At the HSE06 level, tetragonal Cu2BaO4 (space group P4/mnc) shows a computed energy band gap of 2.83 eV.
At the G0W0 with spin-orbit coupling level, tetragonal BeZn2CdTe4 (space group I-42m) shows a computed energy band gap of 2.56 eV.